Computed values

bare Ag(100) following fluorine adsorption, 0.8 × 10¹⁴ cm⁻² F added, reaction HF(g) → F(surface) + 1/2 H2(g), 1.33 nm² surface cell / RPBE//r²SCAN+rVV10 (remark: r2SCAN+rVV10 missed its lab check) / average reaction energy from zero to this coverage: 0.37 eV
bare Ru(101̄0) following bromine adsorption, 1.1 × 10¹⁴ cm⁻² Br added, reaction HBr(g) → Br(surface) + 1/2 H2(g), 0.92 nm² surface cell / rev-vdW-DF2//r²SCAN+rVV10 (remark: r2SCAN+rVV10 missed its lab check; r2SCAN+rVV10's magnetism here may be an artefact) / average reaction energy from zero to this coverage: -2.06 eV
SrO-terminated tetragonal SrTiO₃(001), initially clean, with 2.5 HF nm⁻² adsorbed, reaction HF(g) → HF(surface, split or whole), 1.21 nm² surface cell / RPBE//r²SCAN+rVV10 (remark: not checked against measurements) / average reaction energy from zero to this coverage: -1.84 eV / average ΔE of reaction over the coverage range from 0.8 per nm² to the present coverage: -1.78 eV
initially bare ZrN(100), after replacing 2.4 N per nm² by 3 F each, reaction N(surface) + 3 HF(g) → 3 F(surface) + NH3(g), 0.84 nm² cell / RPBE//r²SCAN+rVV10 (remark: not checked against measurements) / average reaction energy from zero to this coverage: -3.74 eV / average ΔE of reaction over the coverage range from 1.2 per nm² to the present coverage: -3.73 eV
initially bare Ta(110), after adsorbing 19.6 O per nm², reaction O(g) → O(surface), 0.92 nm² cell / rev-vdW-DF2//r²SCAN+rVV10 (remark: r2SCAN+rVV10 missed its lab check; a rebuilt layer, which a real surface needn't reach) / average reaction energy from zero to this coverage: -7.70 eV
bare Au(100) following fluorine adsorption, 8.9 × 10¹⁴ cm⁻² F added, reaction HF(g) → F(surface) + 1/2 H2(g), 1.34 nm² surface cell / RPBE//r²SCAN+rVV10 (remark: r2SCAN+rVV10 missed its lab check; a rebuilt layer, which a real surface needn't reach) / average reaction energy from zero to this coverage: 1.20 eV
initially adsorbate-free p(2×2) buckled-dimer Si₀.₅Ge₀.₅(100), bearing 9.8 adsorbed Cl atoms per nm², reaction HCl(g) → Cl(surface) + 1/2 H2(g), 1.23 nm² surface cell / r²SCAN+rVV10 (remark: this method missed its lab check on metals; a rebuilt layer, which a real surface needn't reach; one random arrangement of the alloy) / average reaction energy from zero to this coverage: -1.29 eV
bare Mo(211) following sulfur adsorption, 16.5 × 10¹⁴ cm⁻² S added, reaction S(g) → S(surface), 0.97 nm² surface cell / RPBE//r²SCAN+rVV10 (remark: r2SCAN+rVV10 missed its lab check; a rebuilt layer, which a real surface needn't reach; r2SCAN+rVV10's magnetism here may be an artefact) / average reaction energy from zero to this coverage: -4.30 eV
bare Ir(100) following chlorine adsorption, 13.6 × 10¹⁴ cm⁻² Cl added, reaction 1/2 Cl2(g) → Cl(surface), 1.18 nm² surface cell / r²SCAN+rVV10 (remark: this method missed its lab check; a rebuilt layer, which a real surface needn't reach) / average reaction energy from zero to this coverage: -1.59 eV / average ΔE of reaction over the coverage range from 10.2 per nm² to the present coverage: -0.58 eV
GaN(10-10), with one F on each top Ga and one H on each top N, after adsorbing 4.1 HF per nm², reaction HF(g) → HF(surface, split or whole), 0.99 nm² cell / r²SCAN+rVV10 (remark: not checked against measurements; a rebuilt layer, which a real surface needn't reach) / average reaction energy from zero to this coverage: -0.78 eV / average ΔE of reaction over the coverage range from 2.0 per nm² to the present coverage: -0.93 eV
initially bare α-quartz SiO2(0001), closed by siloxane bridges, after adsorbing 2.8 HBr per nm², reaction HBr(g) → HBr(surface, split or whole), 1.44 nm² cell / r²SCAN+rVV10 (remark: not checked against measurements; a rebuilt layer, which a real surface needn't reach) / average reaction energy from zero to this coverage: -0.69 eV / average ΔE of reaction over the coverage range from 1.4 per nm² to the present coverage: -0.62 eV
I/Ge(100), coverage 7.8 I nm⁻², adsorbed on the clean p(2×2) buckled-dimer reconstruction, reaction I(g) → I(surface), 1.28 nm² surface cell / rev-vdW-DF2//r²SCAN+rVV10 (remark: r2SCAN+rVV10 missed its lab check on metals; a rebuilt layer, which a real surface needn't reach) / average reaction energy from zero to this coverage: -2.27 eV